Computed values

formula	symmetry	case	functional	remark	E_vac − E_CBM [eV]
hexagonal ordered In0.5Ga0.5S0.5Se0.5	P63mc, No. 186	two-dimensional structure, 1 layer	r²SCAN	doubtful	3.77